Simulation summary

At the ωB97X-D3(BJ) level, the transition state for the gas-phase ligand-exchange reaction SiHCl₃ + SiH₃N(CH₃)₂ → SiHCl₂N(CH₃)₂ + SiH₃Cl (reaction path with 2S+1 = 1) shows a magnitude of the imaginary frequency of 228 cm-1 and a total Hirshfeld charge on the first reactant's atoms of -0.14 e.
At the ωB97X-D3(BJ) level, the transition state for the gas-phase reaction of MoF₆ with SiH₃NHSiH₃ to give Mo(N(SiH₃)₂)F₅ and HF (singlet path; second reactant: a molecular model of an imide bridge; surface modeled: silicon nitride) shows a magnitude of the imaginary frequency of 392 cm-1 and a total Hirshfeld charge on the first reactant's atoms of -0.03 e.
At the ωB97X-D3(BJ) level, the transition state for the gas-phase protolysis reaction SiH₂Cl₂ + N₂H₄ → SiHCl₂NHNH₂ + H₂ (reaction path with 2S+1 = 1) shows a magnitude of the imaginary frequency of 1492 cm-1, a Si-H distance (additional bond between the two reactants) of 1.89 Å, a Si-H Mayer bond order (additional bond between the two reactants) of 0.18 and a total Hirshfeld charge on the first reactant's atoms of -0.17 e.
According to ωB97X-D3(BJ), the transition state of the gas-phase abstraction Ir(acac)(cod) + OH → Ir(cyclo[CH2CH2CHCHCH2CHCHCH])(acac) + H2O (doublet path; acac: acetylacetonate, cod: 1,5-cyclooctadiene) has a magnitude of the imaginary frequency of 672 cm-1, a total Hirshfeld charge on the first reactant's atoms of 0.12 e and a net spin population on the first reactant's atoms of 0.32.
At the ωB97X-D3(BJ) level, the [H₂O···cyclo-(OSiH₂OSiH₂)]‡ transition state on the gas-phase pathway to HOSiH₂OSiH₂OH (singlet path; second reactant: a molecular model of a siloxane ring of two Si; surface modeled: silica) shows a magnitude of the imaginary frequency of 584 cm-1 and a total Hirshfeld charge on the first reactant's atoms of 0.20 e.
According to ωB97X-D3(BJ), the transition state of the gas-phase protolysis MoCl4 + HN(CH3)2 → Mo(N(CH3)2)Cl3 + HCl (triplet path) has a magnitude of the imaginary frequency of 234 cm-1, a total Hirshfeld charge on the first reactant's atoms of -0.10 e and a net spin population on the first reactant's atoms of 1.90.
At the ωB97X-D3(BJ) level, the transition state for the gas-phase ligand-exchange reaction Ga(CH₃)₃ + SiH(CH₃)₃ → GaH(CH₃)₂ + Si(CH₃)₄ (reaction path with 2S+1 = 1) shows a magnitude of the imaginary frequency of 257 cm-1, a Ga-Si distance (additional bond between the two reactants) of 2.68 Å, a Ga-Si Mayer bond order (additional bond between the two reactants) of 0.27 and a total Hirshfeld charge on the first reactant's atoms of -0.06 e.
At the ωB97X-D3(BJ) level, the gas-phase protonolysis TS for RhCl(CO)₂ + (CH₃)₂NNH₂ → Rh(CH₃N(CH₃)NH)(CO)₂ + HCl (reaction path with 2S+1 = 1) shows a magnitude of the imaginary frequency of 43 cm-1 and a total Hirshfeld charge on the first reactant's atoms of -0.35 e.